According to ωB97X-D3(BJ), the gas-phase oxidative addition IrCp + Si2H6 → Ir(SiH3)2Cp has a net charge on the Ir atom in reactant 1 by Hirshfeld partitioning of 0.05 e, a second-reactant Si-Si bond length for the bond that reacts of 2.33 Å, a Mayer bond order (MBO) of the second reactant's reacting Si–Si bond of 0.95 and a Hirshfeld partial charge on Si at the reaction site of the second reactant of 0.2 e.

According to ωB97X-D3(BJ), Ir(acac) + CH3CH2I → Ir(C2H5)(acac)I (oxidative addition, gas phase) (acac: acetylacetonate) has a net charge on the Ir atom in reactant 1 by Hirshfeld partitioning of 0.05 e, a length of the reacting C–I bond in the second reactant of 2.13 Å, a Mayer's bond order for the reacting carbon-iodine bond in the second-listed reactant of 1.03 and a Hirshfeld partial charge on C at the reaction site of the second reactant of -0.08 e.

At the ωB97X-D3(BJ) level, the gas-phase oxidative addition Ir(Me-amd)(CO)2 + H2 → IrH2(Me-amd)(CO)2 (Me-amd: N,N'-dimethylacetamidinate) shows a net charge on the Ir atom in reactant 1 by Hirshfeld partitioning of 0.06 e, a second-reactant H-H bond length for the bond that reacts of 0.76 Å and a Mayer bond order (MBO) of the second reactant's reacting H–H bond of 1.00.

According to ωB97X-D3(BJ), the gas-phase oxidative addition Ir(MeCp) + CH4 → IrH(MeCp)(CH3) has a net charge on the Ir atom in reactant 1 by Hirshfeld partitioning of 0.03 e, a length of the reacting C–H bond in the second reactant of 1.10 Å, a Mayer's bond order for the reacting carbon-hydrogen bond in the second-listed reactant of 1.00 and a Hirshfeld charge of the carbon atom in the second reactant of -0.17 e.

According to ωB97X-D3(BJ), the gas-phase oxidative addition Ir(C2H4)Cp + CH3CH2I → Ir(C2H4)(C2H5)CpI has a net charge on the Ir atom in reactant 1 by Hirshfeld partitioning of 0.16 e, a length of the reacting C–I bond in the second reactant of 2.13 Å, a Mayer's bond order for the reacting carbon-iodine bond in the second-listed reactant of 1.03 and a Hirshfeld partial charge on C at the reaction site of the second reactant of -0.08 e.

According to ωB97X-D3(BJ), the gas-phase oxidative addition Ir(acac)(CO)2 + SiH2Cl2 → Ir(SiH2Cl)(acac)Cl(CO)2 (acac: acetylacetonate) has a net charge on the Ir atom in reactant 1 by Hirshfeld partitioning of 0.09 e, a length of the reacting Si–Cl bond in the second reactant of 2.04 Å, a Mayer's bond order for the reacting silicon-chlorine bond in the second-listed reactant of 1.18 and a Hirshfeld charge of the silicon atom in the second reactant of 0.35 e.

According to ωB97X-D3(BJ), the oxidative addition reaction IrCl(CO)2 + NH3 → IrH(NH2)Cl(CO)2 in the gas phase has a net charge on the Ir atom in reactant 1 by Hirshfeld partitioning of 0.11 e, a length of the reacting N–H bond in the second reactant of 1.01 Å, a Mayer's bond order for the reacting nitrogen-hydrogen bond in the second-listed reactant of 1.00 and a Hirshfeld charge of the nitrogen atom in the second reactant of -0.33 e.

According to ωB97X-D3(BJ), the oxidative addition reaction IrH(CO)3 + NH3 → IrH2(NH2)(CO)3 in the gas phase has a net charge on the Ir atom in reactant 1 by Hirshfeld partitioning of -0.10 e, a length of the reacting N–H bond in the second reactant of 1.01 Å, a Mayer's bond order for the reacting nitrogen-hydrogen bond in the second-listed reactant of 1.00 and a Hirshfeld charge of the nitrogen atom in the second reactant of -0.33 e.

At the ωB97X-D3(BJ) level, the vapor-phase conversion of Ir(acac)(CO) into IrH(SiHCl2)(acac)(CO) by oxidative addition of SiH2Cl2 (acac: acetylacetonate) shows a net charge on the Ir atom in reactant 1 by Hirshfeld partitioning of 0.11 e, a length of the reacting Si–H bond in the second reactant of 1.47 Å, a Mayer's bond order for the reacting silicon-hydrogen bond in the second-listed reactant of 0.94 and a Hirshfeld charge of the silicon atom in the second reactant of 0.35 e.

According to ωB97X-D3(BJ), the oxidative addition reaction IrCl(CO)2 + Si2H6 → Ir(SiH3)2Cl(CO)2 in the gas phase has a net charge on the Ir atom in reactant 1 by Hirshfeld partitioning of 0.11 e, a second-reactant Si-Si bond length for the bond that reacts of 2.33 Å, a Mayer bond order (MBO) of the second reactant's reacting Si–Si bond of 0.95 and a Hirshfeld partial charge on Si at the reaction site of the second reactant of 0.2 e.